Calculated properties

Calculations on O on N's site next to Ti on Al's site in wurtzite AlN (P63mc) (charge +1, spin 1/2, about Cs symmetry, nucleus: Al with 3 N at 1.85 to 1.88 Å and 1 O at 1.93 Å, 3.08 Å from the atom with the most spin) with DD-PBE0 on HSE06 geometries (remark: the isotropic part lacks core polarization) yield an a_iso(²⁷Al) of 4.28 MHz and a ²⁷Al anisotropic hyperfine constant b (A∥ = a + 2b) of 0.53 MHz.

Calculations on (Al, Mo)-codoped t-ZrO₂ (P42/nmc) with dopants on 12.5% and 6.25% of cation sites, respectively (stress-free, one quasi-random Zr26Al4Mo2O64 cell) with LDA (remark: the same calculation in r2SCAN+rVV10 missed its lab check; the monoclinic phase is strongly distorted; the tetragonal cell is distorted, and is tetragonal only on average) yield a relative energy (monoclinic phase = 0) of -9.9 meV per formula unit.

With rev-vdW-DF2 with spin-orbit coupling, we obtain for WS₂, 6 layers, stacked AbA BcB AbA CaC AbA BcB (sites lettered from the bottom, anions in capitals) (remark: not checked against measurements) a layer-resolved VBM weight (layer 6, numbered bottom to top) of 2 %, an EC − E_vac,top at 0.53 of the Γ→K path of -4.478 eV, a projected weight of the lowest-energy conduction band state on layer 1 from the bottom of 3 %, a projected weight of the lowest-energy conduction band state on layer 2 from the bottom of 8 %, a projected weight of the lowest-energy conduction band state on layer 3 from the bottom of 23 % and a projected weight of the lowest-energy conduction band state on layer 4 from the bottom of 42 %.

With B3LYP-D4/C-PCM, we obtain for the third TS in the Si-O bond-breaking reaction between H₂PO₄⁻(aq) and the SiO₂ model cluster Si(OSiH₃)(OH)₂-OH (3 further explicit waters, etchant at 1 mol/L, associative path; at this point: Si-O breaks) a Si(central)–O(leaving) bond length of 2.254 Å and a modulus of the imaginary frequency ωi of 114 cm⁻¹.

With rev-vdW-DF2, we obtain for an ordered monolayer of the phosphonic acid C12H11O3P (R-PO(OH)2 → RPO3H* + H*, R = biphenyl-4-yl, H* on a surface anion) on bare TiO₂(110) in the rutile structure (5.23 molecules per nm², 2 per cell) (remark: this kind of calculation missed its lab check; sensitive to the slab's thickness; not every molecule is bonded to the surface; protons moved, so the layer isn't quite the equation's product) a monolayer thickness (top atom of the uncoated surface to top atom of the molecules, excluding H) of 11.0 Å.

Calculations on the band of the symmetric C-H stretch of CH3 bonded to Pt (one mode per cell) at the reacting site after the step Pt(MeCp)Me3 → Pt(MeCp)Me2* + Me* on bare (110)-oriented Mo (1.1 nm² cell) with r2SCAN+rVV10 (remark: such values missed their lab check in r2SCAN+rVV10; other bonds also changed, which the equation doesn't show; the product may have lower forms) yield a harmonic wavenumber of 2991 cm⁻¹, an anharmonic vibrational frequency in the Morse approximation of 2860 cm⁻¹ and a harmonic frequency with H replaced by D of 2140 cm⁻¹.

Calculations on the gas-phase dissociative electron attachment e⁻ + SbCl3(thf) → SbCl2(thf) + Cl⁻ (thf: tetrahydrofuran) with B2GP-PLYP-D3(BJ)//ωB97X-D3(BJ) (remark: not checked against measurements) yield a thermodynamic threshold energy at 0 K of -0.10 eV.

Calculations on an In atom (bonded to 5 O; to 6 O without the defect; 2.48 Å from the defect) at an O vacancy (charge +2; the missing O was bonded to 3 In; nearest metals In at 2.3 Å, In at 2.4 Å, In at 2.5 Å, Zn at 3.2 Å and In at 3.4 Å) in amorphous mixed oxide of indium, gallium and zinc in the atomic proportions 2:1:2 with LAK on r2SCAN geometries (remark: such values missed their lab check, which had only other elements; a learned potential made the glass; includes a lasting rearrangement of the glass; the sign means little, as η is near 1) yield an indium-115 quadrupolar coupling C_Q of 183 MHz.

Calculations on interstitial F in HfC (Fm-3m) (most stable site, F takes a site of C and pushes that atom out, F next to 6 Hf and 1 C, host C displaced off the lattice sites, F taken from F2 gas) with PBEsol on rescaled r2SCAN geometries (remark: not checked against measurements) yield a heat of solution without zero-point correction of 0.31 eV and an impurity solution energy after r2SCAN zero-point correction of 0.33 eV.

With HSE06 ΔSCF on r2SCAN+rVV10 geometries, we obtain for a C atom (bonded to 2 H, C and Al; one of 3 alike) of intact adsorbed AlEt3 on Si(100)-(2×1) slab with one NH₂ at the same end of every dimer in a row and one H at the opposite end (coverage 0.85 per nm²) (remark: its lab check passed, but had no case like this) a C 1s core ionization energy (relative to the vacuum level of the surface with no adsorbate, calibrated using one experimental peak) of 287.28 eV.

Calculations on O diffusion along the coincidence interface of Al(111) with Ti-terminated TiN(111) (matched at 13:12 surface cells, rotated by 16.1°, TiN strained by -1.7% and -1.7%) with PBEsol (remark: the same calculation in r2SCAN missed its lab check; an idealized interface) yield an E(substitutional O) − E(most stable O state there) of 0.53 eV and an excess energy of O on an interstitial site over the most favorable O configuration there of 0.00 eV.

With B3LYP-D4/C-PCM with 12 explicit outer waters, we obtain for [Ca(C₆H₅O₇)(OH)(H₂O)₃]²⁻ dissolved in water (capped trigonal prismatic, singlet, ligand bound by 1 alcohol OH and 2 carboxyl O, protonated at coordinated alcohol O; ligand, in any protonation state: citrate) an average Ca–alcohol OH distance of 2.397 Å, an average Ca–O(carboxyl) bond length of 2.439 Å, an average calcium–hydroxide bond distance of 2.309 Å, an average calcium–water bond length of 2.480 Å, a number of hydrogen bonds donated to outer-sphere water molecules of 6 and a number of hydrogen bonds accepted from outer-sphere water molecules of 10.

With r2SCAN, we obtain for an O atom (bonded to 2 Ga and 1 Zn; 3.60 Å from the defect) at interstitial H (charge -1; as H on metal; nearest metals Ga at 1.5 Å, Ga at 2.5 Å, Ga at 2.7 Å, In at 2.9 Å and In at 3.2 Å) in amorphous mixed oxide of indium, gallium and zinc in the atomic proportions 2:3:1 (remark: such values missed their lab check; a learned potential made the glass; usually not the lowest form at this charge) a C_Q(¹⁷O) of 4.59 MHz and an EFG tensor asymmetry of 0.67.

With TASK, we obtain for W on Ga's site near the interface of amorphous Al2O3 on amorphous InGa3Zn2O8 (0.6 Å into the amorphous InGa3Zn2O8 from interface 1, at a site bonded to 4 O) (remark: one site in one model; the glass itself may hold the carrier; includes a wider rearrangement of the stack; a lower state of another sort isn't counted; not converged with the cell's size) a (+3/+1) charge transition level above the a-InGa₃Zn₂O₈ VBM of 2.63 eV.

With rev-vdW-DF2, we obtain for SiCl₄* → SiCl₃* + Cl* on Si/Ti-terminated Ti₅Si₃(0001) (remark: the program warned about an electronic state; the barrier may be too low, as DFT didn't follow the whole path) a chlorine-silicon distance in the activated complex (bond being broken) of 2.79 Å, an imaginary frequency of the transition state (magnitude, rigid slab) of 22 cm⁻¹, a transition-state net Bader charge of the adsorbate of -1.28 e and a zero-point energy correction to the forward activation energy of 0.00 eV.

With r2SCAN-D4 on a saddle from the learned potential OrbMol-v2, we obtain for the gas-phase insertion CoCl2 + SiCl2 → Co(SiCl3)Cl (remark: not checked against measurements; DFT didn't confirm this saddle) a transition-state electronic energy relative to the separated reactants (quartet path) of -110.3 kJ/mol.